Formula, Space group, Method, me* [mₑ]
TbSm2Cs3Te6, "C2/m, No. 12", r²SCAN+rVV10, 0.46
CrNa2Cl2F2, "P-1, No. 2", r²SCAN+U, 2.50
C12H16B2Mg, "P2_1/c, No. 14", r²SCAN+rVV10, 5.40
UCa2Na3Se6, "C2/m, No. 12", r²SCAN+rVV10, 6.60
Sr3In2P4O16, "P2_1/c, No. 14", r2SCAN meta-GGA, 0.52
CoV(PO4)2, P21/m, r²SCAN+U, 9.50
PaPr2Cs2Se6, "C2/m, No. 12", r²SCAN+rVV10, 1.30
TaUCsO6, "Imma, No. 74", r2SCAN meta-GGA, 29.00
In2TlNaBr8, "R32, No. 155", r²SCAN+rVV10, 0.64
NiMgKAtO6, "P312, No. 149", r²SCAN+U, 1.10
Li2RaP2, I4/mmm, r2SCAN meta-GGA, 0.46
C10H6O2S2, "P2_1/c, No. 14", r²SCAN+rVV10, 4.20
RuRbCsO4, "P2_1/m, No. 11", r2SCAN meta-GGA, 35.00
Fr2P3, "Fmmm, No. 69", r²SCAN+rVV10, 0.53
RhBaCsF6, "F-43m, No. 216", r2SCAN meta-GGA, 2.70
Hf2La2O5Se2, "I4/mmm, No. 139", r2SCAN meta-GGA, 0.65